Calculated properties

When RbC4PO3 (space group P1) is calculated with r2SCAN+rVV10, the elastic shear modulus is 38 GPa and the Young's modulus E is 96 GPa.